formula & system & method & result \\
\hline
transition state of the gas-phase abstraction Ru(cod)(CO)3 + Cl → Ru(cyclo[CH2CH2CHCHCH2CHCHCH])(CO)3 + HCl & doublet path; cod: 1,5-cyclooctadiene & ωB97X-D3(BJ) & imaginary frequency ν‡ (absolute value) 1373 cm⁻¹; r(Ru–Cl) for the extra bond linking the two reactants 3.28 Å; Mayer bond order for the additional inter-reactant Ru-Cl bond 0.20; Hirshfeld charge of the first reactant fragment 0.34 e; spin density summed over the first reactant's atoms 0.91 \\
transition state of the gas-phase protolysis Pt(CH3)(NH2)(cod) + NH3 → Pt(NH2)2(cod) + CH4 & singlet path; cod: 1,5-cyclooctadiene & ωB97X-D3(BJ) & imaginary frequency ν‡ (absolute value) 1669 cm⁻¹; Hirshfeld charge of the first reactant fragment 0.05 e \\
transition state for the gas-phase addition reaction RuOF4 + N2H4 → Ru(NH2NH)(OH)F4 & on the triplet potential energy surface & ωB97X-D3(BJ) & imaginary frequency ν‡ (absolute value) 132 cm⁻¹; Hirshfeld charge of the first reactant fragment -0.26 e; spin density summed over the first reactant's atoms 1.03 \\
the transition state of the gas-phase ligand exchange Pt(CH2CHCH2)2 + SiH3N(CH3)2 → Pt(CH2CHCH2)(N(CH3)2) + SiH3CH2CHCH2 & singlet path, step 2 of 2 & ωB97X-D3(BJ) & imaginary frequency ν‡ (absolute value) 68 cm⁻¹; Hirshfeld charge of the first reactant fragment 0.15 e \\
first-order saddle point on the gas-phase ligand-exchange pathway from SiF4 + SiH(CH3)3 to SiHF3 + SiF(CH3)3 & singlet pathway & ωB97X-D3(BJ) & imaginary frequency ν‡ (absolute value) 217 cm⁻¹; internuclear distance R(Si–Si) of the extra bond between the two reacting species 2.84 Å; additional inter-reactant Si–Si bond order (Mayer) 0.19; Hirshfeld charge of the first reactant fragment -0.24 e \\
first-order saddle point on the gas-phase ligand-exchange pathway from MoHF5 + SiH4 to MoH2F4 + SiH3F & singlet pathway & ωB97X-D3(BJ) & imaginary frequency ν‡ (absolute value) 259 cm⁻¹; r(Mo–Si) for the extra bond linking the two reactants 3.00 Å; Mayer bond order for the additional inter-reactant Mo-Si bond 0.23; Hirshfeld charge of the first reactant fragment -0.05 e \\
transition state for conversion of Ta(CH3)3ClI and HI into Ta(CH3)3I2 and HCl by homogeneous vapor-phase protonolysis & singlet pathway & ωB97X-D3(BJ) & imaginary frequency ν‡ (absolute value) 385 cm⁻¹; Hirshfeld charge of the first reactant fragment -0.04 e \\
saddle point for gas-phase formation of SiH2ClSiCl3 from SiHCl3 and SiHCl by insertion & singlet pathway & ωB97X-D3(BJ) & imaginary frequency ν‡ (absolute value) 232 cm⁻¹; Hirshfeld charge of the first reactant fragment 0.00 e \\
transition state for hydrolytic cleavage of the Ga-O bond of the Ga(OH)F(H2O)-OGa(OH)2(H2O) cluster of Ga2O3 under acid attack by H3O⁺ in water & 3 further explicit waters, etchant at 1 mol/L, hydrolysis; at this point: Ga-O breaks & B3LYP-D4/C-PCM & imaginary frequency (absolute value) 103 cm⁻¹ \\
transition state of the gas-phase ligand exchange SiCl(CH3)3 + SiCl(CH3)3 → SiCl2(CH3)2 + Si(CH3)4 & singlet PES, step 1/2 & ωB97X-D3(BJ) & imaginary frequency ν‡ (absolute value) 165 cm⁻¹; r(H–Si) for the extra bond linking the two reactants 1.91 Å; Mayer bond order for the additional inter-reactant H-Si bond 0.17; r(H–Cl) for the extra bond linking the two reactants 1.98 Å; Mayer bond order for the additional inter-reactant H-Cl bond 0.20; Hirshfeld charge of the first reactant fragment 0.13 e \\
transition state for conversion of Si(OCH3)4 and CH3SH into Si(OCH3)3(SCH3) and CH3OH by homogeneous vapor-phase protonolysis & singlet pathway & ωB97X-D3(BJ) & imaginary frequency ν‡ (absolute value) 327 cm⁻¹; Hirshfeld charge of the first reactant fragment 0.06 e \\
the transition state of the gas-phase oxygen transfer Rh(hfac)(CO)2 + N2O → RhO(hfac)(CO)2 + N2 & triplet path; hfac: hexafluoroacetylacetonate & ωB97X-D3(BJ) & imaginary frequency ν‡ (absolute value) 599 cm⁻¹; Hirshfeld charge of the first reactant fragment 0.35 e; spin density summed over the first reactant's atoms 0.73 \\